Calculated properties

rev-vdW-DF2 run on single Ir adatom on hydroxylated monoclinic HfO2(-111), with 2.3 terminal OH and 2.3 bridging OH per nm², surface reactions not excluded (remark: the same calculation in r2SCAN+rVV10 missed its lab check; it reacts with the surface, and a lower structure may well be missing) finished: binding energy relative to the free atom (positive = bound) = 4.22 eV